{"formula": "BaCa₃La₂Nb₂O₁₂", "sg": "Pm", "xc": "BLYP", "remark": "doubtful: it includes the strain energy of another functional's geometry", "mixing energy relative to Ba₂LaNbO₆ and Ca₂LaNbO₆ in the C2/m structure [meV/atom]": 20.62}
{"formula": "Ba₃CaLa₂Nb₂O₁₂", "sg": "Pm", "xc": "BLYP", "remark": "doubtful: it includes the strain energy of another functional's geometry", "mixing energy relative to Ba₂LaNbO₆ and Ca₂LaNbO₆ in the C2/m structure [meV/atom]": 22.05}
{"formula": "BaCaLaNbO6", "sg": "Cm", "xc": "BLYP", "remark": "doubtful: it includes the strain energy of another functional's geometry", "mixing energy relative to Ba₂LaNbO₆ and Ca₂LaNbO₆ in the C2/m structure [meV/atom]": 17.93}